Na2PdC2 in P-3m1, holes by HSE06 with spin–orbit coupling => highest power factor over relaxation time (300 K) 39 ×10¹⁰ W/(m K² s), highest power factor over relaxation time (600 K) 99 ×10¹⁰ W/(m K² s), highest power factor over relaxation time (900 K) 140 ×10¹⁰ W/(m K² s)
B1 Ga1 H3 Na1 O10 P2 in C2/c, holes by HSE06 with spin–orbit coupling (remark: The holes are so heavy that they may hop rather than move in bands, which the calculation assumes) => highest power factor over relaxation time (300 K) 10 ×10¹⁰ W/(m K² s), highest power factor over relaxation time (600 K) 13 ×10¹⁰ W/(m K² s), highest power factor over relaxation time (900 K) 13 ×10¹⁰ W/(m K² s)
novgorodovaite (Ca2(C2O4)Cl2·2H2O), holes by HSE06 with spin–orbit coupling => highest power factor over relaxation time (300 K) 18 ×10¹⁰ W/(m K² s), highest power factor over relaxation time (600 K) 19 ×10¹⁰ W/(m K² s), highest power factor over relaxation time (900 K) 18 ×10¹⁰ W/(m K² s)
Cu1 Rh1 S4 Sn1 in Imma, holes by HSE06 with spin–orbit coupling => highest power factor over relaxation time (300 K) 16 ×10¹⁰ W/(m K² s), highest power factor over relaxation time (600 K) 41 ×10¹⁰ W/(m K² s), highest power factor over relaxation time (900 K) 58 ×10¹⁰ W/(m K² s)